First-principles data

Task: estimate the optB88-vdW//rev-vdW-DF2 result for the Cl-transfer step from adsorbed Al(CH3)2Cl to the Mo(321) surface, Al(CH3)2Cl* → Al(CH3)2* + Cl* (remark: the same calculation in rev-vdW-DF2 missed its lab check; it probably has a faster way to split; no saddle, as the path falls straight to the products; the top lies below the separated reactants or products).
Answer: energy of the highest point on the proposed path relative to the adsorbed reactant -0.07 eV and apparent barrier along the proposed path, referenced to the gas-phase reactant -2.72 eV